DFT results

Compound & Symmetry & Case & Theory & Result \\
\hline
hexagonal As$_2$CCa$_2$Sc$_2$ & P$\bar{6}$m2, no. 187 & +3.6% uniaxial strain along [0001] & RPBE & elastic strain energy 8.504 meV atom⁻¹; σ (uniaxial, tension positive) 3.127 GPa \\
monoclinic CHf$_2$N & Pm, no. 6 & +2.4% shear strain between [001] and [100] & CHGNet 0.3.0 (machine-learned potential) & elastic strain energy 1.581 meV atom⁻¹; tangential stress 1.804 GPa \\
trigonal ordered WS$_{0.75}$Se$_{1.25}$ & P3m1, no. 156 & +2% biaxial strain in the (0001) plane, other dimensions held & GFN1-xTB (tight binding) & elastic strain energy 9.593 meV atom⁻¹; average of the two in-plane principal stresses (tension taken as positive) 4.081 GPa \\
trigonal ordered HfS$_{1.2}$Se$_{0.8}$ & P3m1, no. 156 & -1% biaxial strain in the (0001) plane & PBE+D3(BJ) & elastic strain energy 2.718 meV atom⁻¹; average of the two in-plane principal stresses (tension taken as positive) -1.569 GPa \\
rhombohedral ordered HgS$_{0.2}$Se$_{0.8}$ & R3m, no. 160 & -1% uniaxial strain along [0001] & PET-MAD-S 1.6 (machine-learned potential) & elastic strain energy 0.459 meV atom⁻¹; σ (uniaxial, tension positive) -0.521 GPa \\
orthorhombic B$_2$InN$_3$ & Cmc2$_1$, no. 36 & +1.5% biaxial strain in the (100) plane, other dimensions held & PET-OMAD-S (machine-learned potential) & elastic strain energy 8.305 meV atom⁻¹; average of the two in-plane principal stresses (tension taken as positive) 10.30 GPa \\
wurtzite CdS & P63mc & +3% uniaxial strain along [11-20] & GGA-PBEsol & elastic strain energy 3.232 meV atom⁻¹; σ (uniaxial, tension positive) 1.466 GPa \\
tetragonal CuS & P4$_2$/mmc, no. 131 & +0.5% uniaxial strain along [110] & MACE-MPA-0 (machine-learned potential) & elastic strain energy 0.027 meV atom⁻¹; σ (uniaxial, tension positive) 0.102 GPa \\
orthorhombic ordered W$_{0.5}$Mo$_{0.5}$O$_3$ & Amm2, no. 38 & +1.12% shear strain between [010] and [001] & GGA-PBE & elastic strain energy 0.206 meV atom⁻¹; tangential stress 0.398 GPa \\
monoclinic GeHfN$_8$Si$_2$Sn$_2$ & Pm, no. 6 & +1.6% biaxial strain in the (001) plane & LDA & elastic strain energy 5.018 meV atom⁻¹; average of the two in-plane principal stresses (tension taken as positive) 3.725 GPa \\
orthorhombic GeSc$_2$SeTe$_3$ & Imm2, no. 44 & -1.5% biaxial strain in the (100) plane & PET-OMat-S (machine-learned potential) & elastic strain energy 3.584 meV atom⁻¹; average of the two in-plane principal stresses (tension taken as positive) -1.427 GPa \\
monoclinic GaIn$_5$P$_2$Sb$_4$ & Cm, no. 8 & +1% biaxial strain in the (001) plane & PET-MAD-S 1.6+D3(BJ) (machine-learned potential) & elastic strain energy 2.051 meV atom⁻¹; average of the two in-plane principal stresses (tension taken as positive) 1.051 GPa \\